Compound	Theory	Shortest interatomic distance across the interface [Å]	Interface dipole (ID) [eV]
AgSbF₆(100) covered by NiMnSb(100)	r²SCAN+rVV10	2.04	-1.19
Ba₂TiO₄(001) covered by PtCoO₂(0001)	r²SCAN+rVV10	2.03	2.31
CaHCl(001) covered by TiSi(110)	r²SCAN+rVV10	2.55	0.46
Fm-3m NdTe(100) on Pnma LaBO3(101)	r²SCAN+rVV10	2.36	1.50